ordered TiNiCuIn0.5Al0.5 (P-4m2, tetragonal) by LDA -> density of states within about 0.4 eV of the Fermi level 0.525 states/eV per atom
Sc2HfIn3(101) surface (P4/mmm, tetragonal), 9.2 Å film by HSE12s -> work function 3.68 eV
CaLaCo4 (F-43m, cubic) by AM05 -> density of states within about 0.4 eV of the Fermi level 1.403 states/eV per atom, spin polarisation near the Fermi level -61.45 %, largest spin moment on one atom 1.171 μB
HfSb2 (P4/nmm, tetragonal) by TASK -> density of states within about 0.4 eV of the Fermi level 0.296 states/eV per atom
In3AlP3As (R3m), Ge substituting for As (next to 4 In), 1 in 6 by LDA (remark: doubtful: it includes the strain energy of another functional's geometry) -> substitution energy 1.14 eV
moncheite (PtTe2), Te-site Sn (Sn_{Te}), 1 in 18 by SCAN+rVV10 -> density of states within about 0.4 eV of the Fermi level 0.342 states/eV per atom
Ta2Mo5(10-11) surface (R-3m, rhombohedral), 3.8 Å film by MGGAC -> density of states within about 0.2 eV of the Fermi level 1.159 states/eV per atom
Y5Sc3As8 (R-3m) by r²SCAN -> lattice constant a 8.069 Å, lattice constant c 19.73 Å